DFT results

1. reaction 5 TiCpCl3(g) + 31/4 Si3H8(g) → Ti5Si3(s) + 5 cyclo[CH(SiH3)CHCHCHCH](g) + 15/2 SiCl2(g) + 8 H2(g) + 31/4 SiH4(g): rev-vdW-DF2 (remark: this method missed its lab check, putting depositions too far uphill) ΔE_el for the reaction 14.71 eV, Δ_rG at 200 °C, p_i = 1 bar for every gas 5.02 eV, Δ_rG at 300 °C, p_i = 1 bar for every gas 3.23 eV, Δ_rG at 400 °C, p_i = 1 bar for every gas 1.47 eV
2. bare GaN(10-10), ordered monolayer of the carboxylic acid C13H10O2 (R-COOH → RCOO* + H*, R = biphenyl-4-yl, H* on a surface anion), 3.04 molecules per nm², 1 per cell: rev-vdW-DF2 (remark: this kind of calculation missed its lab check) monolayer thickness (top atom of the uncoated surface to top atom of the molecules, excluding H) 8.0 Å
3. the reaction Al(CH3CH(CH2)CH3)(iPr-amd)* → Al(CH3CH(CH2)CH3)* + iPr-amd* on Al/Cu-terminated θ-CuAl2(101), iPr-amd: N,N'-diisopropylacetamidinate: harmonic transition-state theory on rev-vdW-DF2 (remark: this method missed its lab check on barriers; the barrier may be too low, as DFT didn't follow the whole path) decadic logarithm of the forward rate coefficient in s⁻¹ at 200 °C 0.6, decadic logarithm of the forward rate coefficient in s⁻¹ at 300 °C 2.8, decadic logarithm of the forward rate coefficient in s⁻¹ at 400 °C 4.3, base-10 logarithm of the per-site reverse rate constant in s⁻¹ at 300 °C and unit coverages 5.2
4. amorphous In-Ga-Zn oxide (In:Ga:Zn = 5:1:3), O atom (neighbours Ga at 1.89 Å (which has 4 O), Zn at 2.02 Å (4 O), In at 2.24 Å (6 O), In at 2.35 Å (5 O); 3.54 Å from the defect) at an O vacancy with one H 3.7 Å away (charge +1; as H on metal; the missing O was bonded to 3 In and 1 Zn; the metals nearest to the vacant site are Zn at 1.6 Å, In at 2.1 Å, In at 2.6 Å, Zn at 3.0 Å and In at 3.0 Å): r2SCAN (remark: not checked against measurements; a learned potential made the glass; without the cell's charged background, about 0.2 eV higher per unit of positive charge; with the core hole its sign may differ) initial-state O 1s core-level shift (CLS) from the mean O binding energy in the defect-free film 0.09 eV, initial-state ΔBE(O 1s) vs. the same atom without the defect 0.73 eV